First-principles data

1. WO3 (Pbcm): r2SCAN + SOC electrical conductivity per relaxation time σ/τ of the undoped material at 900 K 0.00081 ×10¹⁸ per Ω m s
2. tetragonal In4CuAg3Te8 (P-4, #81): r2SCAN + SOC (remark: The undoped crystal's own electrons and holes change the coefficient by 10 μV/K or more up to 10¹⁸ per cm³ at 600 K and up to 10¹⁹ at 900 K, and the second set's often at heavier doping and lower temperature too. Those values, of which some even have their sign reversed, hang on the gap, and on giving electrons and holes the same relaxation time. r2SCAN usually makes a gap too narrow. HSE06 gives these bands a gap of 0.77 eV) intrinsic electrical conductivity in the a direction divided by the relaxation time at room temperature 0.0013 ×10¹⁸ per Ω m s, intrinsic electrical conductivity in the a direction divided by the relaxation time at 600 K 0.096 ×10¹⁸ per Ω m s, intrinsic electrical conductivity in the a direction divided by the relaxation time at 900 K 0.48 ×10¹⁸ per Ω m s, σc/τ (undoped, 300 K) 0.0013 ×10¹⁸ per Ω m s, σc/τ (undoped, 600 K) 0.095 ×10¹⁸ per Ω m s, σc/τ (undoped, 900 K) 0.47 ×10¹⁸ per Ω m s
3. tetragonal Ir4YB4 (P4_2/n, #86): r2SCAN + SOC (remark: The undoped crystal's own electrons and holes change the coefficient by 10 μV/K or more up to 10²¹ per cm³ at 300 K, up to 10²¹ at 600 K and up to 10²¹ at 900 K, and the second set's often at heavier doping and lower temperature too. Those values hang on the overlap, and on giving electrons and holes the same relaxation time. r2SCAN can close a real gap. HSE06 gives these bands no gap) intrinsic electrical conductivity in the a direction divided by the relaxation time at room temperature 46 ×10¹⁸ per Ω m s, intrinsic electrical conductivity in the a direction divided by the relaxation time at 600 K 46 ×10¹⁸ per Ω m s, intrinsic electrical conductivity in the a direction divided by the relaxation time at 900 K 47 ×10¹⁸ per Ω m s, σc/τ (undoped, 300 K) 210 ×10¹⁸ per Ω m s, σc/τ (undoped, 600 K) 200 ×10¹⁸ per Ω m s, σc/τ (undoped, 900 K) 200 ×10¹⁸ per Ω m s
4. orthorhombic Pt3Sc2Si2 (Pbam, #55): HSE06 + SOC electrical conductivity per relaxation time σ/τ of the undoped material at room temperature 52 ×10¹⁸ per Ω m s, electrical conductivity per relaxation time σ/τ of the undoped material at 600 K 54 ×10¹⁸ per Ω m s, electrical conductivity per relaxation time σ/τ of the undoped material at 900 K 56 ×10¹⁸ per Ω m s
5. monoclinic ordered CuInSe1.5S0.5 (C2, #5): r2SCAN + SOC (remark: The undoped crystal's own electrons and holes change the coefficient by 10 μV/K or more up to 10¹⁸ per cm³ at 300 K, up to 10¹⁹ at 600 K and up to 10²⁰ at 900 K, and the second set's often at heavier doping and lower temperature too. Those values, of which some even have their sign reversed, hang on the gap, and on giving electrons and holes the same relaxation time. r2SCAN usually makes a gap too narrow. HSE06 gives these bands a gap of 0.85 eV) electrical conductivity per relaxation time σ/τ of the undoped material at room temperature 0.10 ×10¹⁸ per Ω m s, electrical conductivity per relaxation time σ/τ of the undoped material at 600 K 0.83 ×10¹⁸ per Ω m s, electrical conductivity per relaxation time σ/τ of the undoped material at 900 K 2.1 ×10¹⁸ per Ω m s
6. hexagonal AuNdGe (P6_3mc, #186): r2SCAN + SOC (remark: The undoped crystal's own electrons and holes change the coefficient by 10 μV/K or more up to 10²⁰ per cm³ at 300 K, up to 10²¹ at 600 K and up to 10²¹ at 900 K, and the second set's often at heavier doping and lower temperature too. Those values, of which some even have their sign reversed, hang on the overlap, and on giving electrons and holes the same relaxation time. r2SCAN can close a real gap) intrinsic electrical conductivity in the a direction divided by the relaxation time at room temperature 110 ×10¹⁸ per Ω m s, intrinsic electrical conductivity in the a direction divided by the relaxation time at 600 K 110 ×10¹⁸ per Ω m s, intrinsic electrical conductivity in the a direction divided by the relaxation time at 900 K 110 ×10¹⁸ per Ω m s, σc/τ (undoped, 300 K) 39 ×10¹⁸ per Ω m s, σc/τ (undoped, 600 K) 43 ×10¹⁸ per Ω m s, σc/τ (undoped, 900 K) 47 ×10¹⁸ per Ω m s
7. hexagonal SnZnCa (P6_3/mmc, #194): r2SCAN + SOC (remark: The undoped crystal's own electrons and holes change the coefficient by 10 μV/K or more up to 10²⁰ per cm³ at 300 K, up to 10²⁰ at 600 K and up to 10²⁰ at 900 K, and the second set's often at heavier doping and lower temperature too. Those values, of which some even have their sign reversed, hang on the overlap, and on giving electrons and holes the same relaxation time. r2SCAN can close a real gap. HSE06 gives these bands no gap) electrical conductivity per relaxation time σ/τ of the undoped material at room temperature 47 ×10¹⁸ per Ω m s, electrical conductivity per relaxation time σ/τ of the undoped material at 600 K 49 ×10¹⁸ per Ω m s, electrical conductivity per relaxation time σ/τ of the undoped material at 900 K 53 ×10¹⁸ per Ω m s
8. Ta2NiSe7 (C2/m): HSE06 + SOC lowest principal conductivity over scattering time at room temperature without doping 6.6 ×10¹⁸ per Ω m s, lowest principal conductivity over scattering time at 600 K without doping 6.0 ×10¹⁸ per Ω m s, lowest principal conductivity over scattering time at 900 K without doping 5.8 ×10¹⁸ per Ω m s
9. tetragonal Bi2Pd4Zr3Sb2 (I-42m, #121): HSE06 + SOC intrinsic electrical conductivity in the a direction divided by the relaxation time at room temperature 3.7e-05 ×10¹⁸ per Ω m s, intrinsic electrical conductivity in the a direction divided by the relaxation time at 600 K 0.025 ×10¹⁸ per Ω m s, intrinsic electrical conductivity in the a direction divided by the relaxation time at 900 K 0.27 ×10¹⁸ per Ω m s, σc/τ (undoped, 300 K) 6.8e-06 ×10¹⁸ per Ω m s, σc/τ (undoped, 600 K) 0.0070 ×10¹⁸ per Ω m s, σc/τ (undoped, 900 K) 0.13 ×10¹⁸ per Ω m s
10. orthorhombic MoP2 (Cmc2_1, #36): HSE06 + SOC electrical conductivity per relaxation time σ/τ of the undoped material at room temperature 62 ×10¹⁸ per Ω m s, electrical conductivity per relaxation time σ/τ of the undoped material at 600 K 63 ×10¹⁸ per Ω m s, electrical conductivity per relaxation time σ/τ of the undoped material at 900 K 66 ×10¹⁸ per Ω m s
11. monoclinic ordered AgInSe0.5S1.5 (C2, #5): HSE06 + SOC σ/τ (undoped, best-conducting axis, 900 K) 0.0012 ×10¹⁸ per Ω m s, σ/τ (no doping, second principal direction, T = 900 K) 0.0012 ×10¹⁸ per Ω m s, lowest principal conductivity over scattering time at 900 K without doping 0.0011 ×10¹⁸ per Ω m s
12. Ca2Pd2Ge (Fdd2): r2SCAN + SOC (remark: The undoped crystal's own electrons and holes change the coefficient by 10 μV/K or more up to 10²⁰ per cm³ at 300 K, up to 10²¹ at 600 K and up to 10²¹ at 900 K, and the second set's often at heavier doping and lower temperature too. Those values, of which some even have their sign reversed, hang on the overlap, and on giving electrons and holes the same relaxation time. HSE06 gives these bands no gap) intrinsic electrical conductivity in the a direction divided by the relaxation time at room temperature 73 ×10¹⁸ per Ω m s, intrinsic electrical conductivity in the a direction divided by the relaxation time at 600 K 80 ×10¹⁸ per Ω m s, intrinsic electrical conductivity in the a direction divided by the relaxation time at 900 K 89 ×10¹⁸ per Ω m s, ratio of b-axis electrical conductivity to relaxation time at room temperature without doping 110 ×10¹⁸ per Ω m s, ratio of b-axis electrical conductivity to relaxation time at 600 K without doping 120 ×10¹⁸ per Ω m s, ratio of b-axis electrical conductivity to relaxation time at 900 K without doping 130 ×10¹⁸ per Ω m s